{"compound": "a-Al2O3/a-In3GaZn2O8 stack", "system": "In atom (bonded to 1 H at 2.05 Å and 5 O at 2.09 to 2.30 Å; bonded to the added H; 1.1 Å into the amorphous In3GaZn2O8 from the interface) at an O vacancy with added H (charge +1; 0.8 Å into the amorphous In3GaZn2O8 from the interface) in a stack", "method": "PBEsol ΔSCF on HSE06 geometries", "remark": "atoms' shifts narrowly missed their lab check; one small model of the interface", "In 3d chemical shift relative to the same atom in the absence of the defect [eV]": 0.44, "In 3d ΔBE, initial-state part (with defect minus without, same atom) [eV]": 0.56, "final-state relaxation contribution to the In 3d BE shift vs. the same atom with no defect [eV]": -0.12}
{"compound": "amorphous In-Zn oxide (In:Zn = 1:1)", "system": "In atom (with a share of the trapped electrons; neighbours O at 2.10, 2.16, 2.24 and 2.61 Å; H at 2.42 Å; nearest metal Zn at 2.63 Å; 1.6 Å from the defect) at an O vacancy with one H 2.0 Å away (charge -1; as H on metal; the missing O was bonded to 1 In and 3 Zn; the metals nearest to the vacant site are In at 1.6 Å, Zn at 1.9 Å, Zn at 2.1 Å, Zn at 2.6 Å and Zn at 3.3 Å)", "method": "r²SCAN ΔSCF", "remark": "not checked against measurements; a learned potential made the glass; it may ionize in a larger cell; metals trap two of the electrons, and in HSE06 such forms are almost never as stable as charge +1; without the cell's charged background, about 0.2 eV higher per unit of positive charge", "EB(In 3d) − ⟨EB(In 3d, defect-free film)⟩ [eV]": -0.61}
{"compound": "amorphous In-Zn oxide (In:Zn = 2:1)", "system": "In atom (neighbours O at 2.05, 2.09, 2.10, 2.14 and 2.40 Å; nearest metal Zn at 2.95 Å; 3.5 Å from the defect) at interstitial H (charge +1; as a hydroxyl; nearest metals Zn at 2.4 Å, In at 2.6 Å, In at 2.8 Å, In at 2.8 Å and In at 3.4 Å)", "method": "LAK ΔSCF on r²SCAN geometries", "remark": "not checked against measurements; a learned potential made the glass; includes a lasting rearrangement of the glass; without the cell's charged background, about 0.2 eV higher per unit of positive charge", "EB(In 3d) − ⟨EB(In 3d, defect-free film)⟩ [eV]": 0.16}
{"compound": "amorphous ternary oxide containing indium and gallium in a mole ratio of 2 to 1", "system": "In atom (neighbours O at 2.06, 2.11, 2.15, 2.37 and 2.57 Å; H at 1.85 Å; nearest metal Ga at 3.28 Å; 1.85 Å from the defect) at interstitial H (charge -1; as H on metal; nearest metals In at 1.9 Å, In at 1.9 Å, Ga at 2.6 Å, In at 3.2 Å and Ga at 3.3 Å)", "method": "LAK ΔSCF on r²SCAN geometries", "remark": "not checked against measurements; a learned potential made the glass; usually not the lowest form at this charge; includes a lasting rearrangement of the glass; without the cell's charged background, about 0.2 eV higher per unit of positive charge", "EB(In 3d) − ⟨EB(In 3d, defect-free film)⟩ [eV]": -0.28}
{"compound": "non-crystalline In–Ga–Zn oxide with [In]:[Ga]:[Zn] = 5:1:6", "system": "In atom (with a share of the trapped electrons; neighbours O at 2.15, 2.17, 2.24 and 2.49 Å; nearest metal Zn at 2.72 Å; 3.1 Å from the defect) at interstitial H (charge -1; as a hydroxyl; nearest metals Zn at 2.4 Å, Zn at 2.4 Å, In at 2.6 Å, In at 2.7 Å and Ga at 3.1 Å)", "method": "r²SCAN ΔSCF", "remark": "not checked against measurements; a learned potential made the glass; it may ionize in a larger cell; metals trap two of the electrons, and in HSE06 such forms are almost never as stable as charge +1; without the cell's charged background, about 0.2 eV higher per unit of positive charge", "EB(In 3d) − ⟨EB(In 3d, defect-free film)⟩ [eV]": -0.55}
{"compound": "amorphous ternary oxide containing indium and zinc in a mole ratio of 5 to 1", "system": "nearest metal to an H on metal at an O vacancy holding one H (charge -1; with two electrons trapped on metals)", "method": "HSE06 ΔSCF on r²SCAN geometries", "remark": "not checked against measurements; a learned potential made the glass; without the cell's charged background, about 0.2 eV higher per unit of positive charge; most sites may ionize in a larger cell; some sites aren't minima in HSE06; most sites are probably less stable than at charge +1", "ΔEB(In 3d) relative to the In average in the defect-free film (mean of 11 sites where the atom is In) [eV]": -0.07, "lowest In 3d binding energy shift among 11 In sites with respect to the In average in the defect-free film [eV]": -0.66, "In 3d core-level binding energy shift relative to the In average in the defect-free film (maximum over 11 sites where the atom is In) [eV]": 0.43, "ΔBE(In 3d) vs. the defect-free film's In mean, avg. of the 7 sites bonded to 4 O + 1 H [eV]": 0.04, "ΔBE(In 3d) vs. the defect-free film's In mean, avg. of the 3 sites bonded to 5 O + 1 H [eV]": -0.31}
{"compound": "non-crystalline In–Ga–Zn oxide with [In]:[Ga]:[Zn] = 2:1:3", "system": "In atom (neighbours O at 2.07, 2.11, 2.12, 2.22 and 2.52 Å; nearest metal Zn at 3.02 Å; 3.57 Å from the defect) at an O vacancy (charge +2; the missing O was bonded to 3 In and 1 Zn; nearest metals In at 2.1 Å, In at 2.4 Å, In at 2.7 Å, Zn at 2.8 Å and Zn at 3.4 Å)", "method": "LAK ΔSCF on r²SCAN geometries", "remark": "not checked against measurements; a learned potential made the glass; includes a lasting rearrangement of the glass; without the cell's charged background, about 0.2 eV higher per unit of positive charge", "EB(In 3d) − ⟨EB(In 3d, defect-free film)⟩ [eV]": 0.47}
{"compound": "non-crystalline In–Ga–Zn oxide with [In]:[Ga]:[Zn] = 1:1:2", "system": "In atom (with a share of the trapped electrons; neighbours O at 2.11, 2.12 and 2.39 Å; nearest metal Zn at 2.68 Å; 1.38 Å from the defect) at an O vacancy with one H 4.8 Å away (charge -1; as H on metal; the missing O was bonded to 1 In and 2 Zn; the metals nearest to the vacant site are In at 1.4 Å, Zn at 2.0 Å, Zn at 2.5 Å, Zn at 3.1 Å and Zn at 3.3 Å)", "method": "LAK ΔSCF on r²SCAN geometries", "remark": "not checked against measurements; a learned potential made the glass; metals trap two of the electrons, and in HSE06 such forms are almost never as stable as charge +1; without the cell's charged background, about 0.2 eV higher per unit of positive charge", "EB(In 3d) − ⟨EB(In 3d, defect-free film)⟩ [eV]": -0.59}